Calculated properties

DFT-r2SCAN run on In3Pt3Ge4 (Im-3m) finished: compression modulus = 114 GPa
DFT-r2SCAN run on Ga8Ge (Fmmm), (1 3 1) face finished: specific surface energy = 0.5 J m⁻²
SCAN run on Rh2Pb2O7 (Fd-3m) finished: cell volume per atom = 12 A^3/atom
DFT-r2SCAN run on WP8O14 (R-3m) finished: compression modulus = 41 GPa
G0W0@r2SCAN (with r2SCAN's spin-orbit coupling added) run on Sc2Ge2Te5 (P-3m1) finished: theoretical smallest direct gap from G0W0 with spin-orbit coupling = 0.87 eV, theoretical difference between the direct and fundamental band gaps (G0W0+SOC) = 0.00 eV
r2SCAN+D4 run on LiSbS2 (Pnma) finished: calculated density = 3.64 g/cm^3, ΔE vs. competing phases = -15 meV per atom
DFT-r2SCAN run on LuRbO2 (P63/mmc) finished: calculated density = 7.49 g/cm^3, ΔE vs. competing phases = -101 meV per atom, cohesive energy Ec = 5.64 eV atom⁻¹ [experiment: LuRbO2 (R-3m): density = 7.6 g/cm³]
Boltzmann equation in PET-MAD, on a structure that the potential relaxed and DFT didn't run on stannite CZGeSe, temperature: 300 finished: ratio of coherences' conductivity κC to total lattice thermal conductivity at room temperature (Boltzmann equation, machine-learned force field) = 2.04 %, proportion of heat-carrying phonon scattering due to 4-phonon interactions at room temperature (Peierls-Boltzmann equation, machine-learning force field) = 13.6 %, Λ at κ_cum/κL = 0.5 (MLP-based phonon BTE, 300 K) = 138.2 nm, phonon thermal conductivity along a at room temperature from the BTE with MLIP force constants = 6.38 W/(m K), κ_lat along the b axis at room temperature from the phonon Boltzmann equation with a machine-learned potential = 6.38 W/(m K), lattice thermal conductivity κL in the c direction at room temperature from the phonon BTE with a machine learning interatomic potential = 5.79 W/(m K) [experiment: Cu2ZnGeSe4 (phase not stated): thermal conductivity = 3.21 W/(m K) (300 K)]
DFT-PBEsol run on Ti3Hf3C2N3 (Cm) finished: magnetization M = 0.0 Bohr magnetons per atom
DFT-r2SCAN run on ThLiO2 (R-3m) (remark: the magnetic order is undecided) finished: largest atomic magnetic moment = 0.24 μB, magnetic polarization J = 0.00 T, absolute spin polarisation at the Fermi level = 0.00 %, lowest energy among non-FM spin configurations, referenced to FM = -3 meV per magnetic atom
DFT-r2SCAN run on CoIr (Pmma) finished: elastic shear modulus = 124 GPa, Young's modulus E = 324 GPa
HSE06+D3 run on MnGeSb2 (I-42d) (remark: the magnetic order is undecided) finished: magnetization M = 0.0 Bohr magnetons per atom
DFT-r2SCAN run on Ta36InSi17C18 (Cm) finished: magnetization M = 0.0 Bohr magnetons per atom
DD-RSH-CAM with spin-orbit coupling run on ZnAg3O4 (R-3m) finished: offset of the lowest direct gap above the band gap calculated with DD-RSH-CAM = 0.59 eV
DFT-r2SCAN run on Al3Au2RuCo (Cmcm), no spin finished: calculated density = 10.79 g/cm^3, cohesive energy Ec = 4.59 eV atom⁻¹
DFT-r2SCAN run on Cu29Se16 (P1) finished: magnetization M = 0.0 Bohr magnetons per atom
r2SCAN+rVV10 run on RbTaW2Se6 (P63/mcm) finished: formation enthalpy = -0.9 eV atom⁻¹
PET-MAD corrected by r2SCAN, by classical dynamics run on WNa5SbS8 (P-4), element: Na, temperature: 600, vacancies: 2 finished: log₁₀ D*(Na) (value or upper bound, 600 K, 2% Na vacancies, MD with a DFT-corrected MLIP) = -4.72 cm²/s, log Na-ion conductivity (or upper bound) at 600 K with 2% Na vacancies = 0.20 log₁₀ of S/cm, activation energy for Na diffusion with 2% Na vacancies from MD with a DFT-corrected potential = 0.12 eV
r2SCAN+rVV10 run on GaNbSi22O48 (P1) finished: elastic shear modulus = 38 GPa, Young's modulus E = 87 GPa
r2SCAN+rVV10 run on BeSr2As2 (Ibam), (0 0 1) face finished: specific surface energy = 0.7 J m⁻²
DFT-r2SCAN run on BaPbAl4O14B4 (P-1) finished: formation enthalpy = -2.8 eV atom⁻¹
DFT-HSE06 run on Co7CaF16 (I422) finished: largest atomic magnetic moment = 2.73 μB, magnetic polarization J = 0.13 T, lowest energy among non-FM spin configurations, referenced to FM = -11 meV per magnetic atom
DFT-r2SCAN run on CuTi3O (Cmcm), (1 3 0) face finished: specific surface energy = 1.9 J m⁻²
DFT-r2SCAN run on TaHfP2 (Pmmn) finished: cell volume per atom = 16 A^3/atom
DFT-r2SCAN run on TlB2C6 (P6/mmm) finished: formation enthalpy = 0.1 eV atom⁻¹
r2SCAN, harmonic run on Y3ZnPO3F2 (R-3m) finished: r2SCAN frequency of the lowest optical mode at Γ (negative values denote imaginary frequencies) = 47 cm⁻¹, highest optical phonon frequency at the Gamma point calculated with r2SCAN without LO/TO splitting = 581 cm⁻¹, min. cell-doubling phonon freq. (r2SCAN, imaginary as negative) = 25 cm⁻¹, largest imaginary phonon frequency (r2SCAN, given as negative, 0 if none) = 0 cm⁻¹, r²SCAN maximum phonon frequency ω_max = 584 cm⁻¹, average phonon frequency (r2SCAN) = 279 cm⁻¹
r2SCAN+rVV10 run on AsS3 (P1) finished: cell volume per atom = 26 A^3/atom
DFT-r2SCAN run on Cu2NiGe (P-3m1) finished: theoretical band-gap energy = 0.0 eV
r2SCAN+U run on VMg2O3 (Immm) finished: largest atomic magnetic moment = 2.18 μB, magnetic polarization J = 0.00 T, lowest energy among non-FM spin configurations, referenced to FM = -173 meV per magnetic atom
DFT-r2SCAN run on TlRh2O4 (R-3m), no spin finished: formation enthalpy = -0.9 eV atom⁻¹
DFT-r2SCAN run on Zr7Ni4Pd21 (P63/mmc) finished: magnetization M = 0.0 Bohr magnetons per atom
r2SCAN+rVV10 run on CdMg2N2 (R-3m) finished: cell volume per atom = 15 A^3/atom